DFT results

BEEF-vdW run on Ti8In (I4/mmm) (remark: doubtful: it includes the strain energy of another functional's geometry) finished: E_form = 0.0 eV atom⁻¹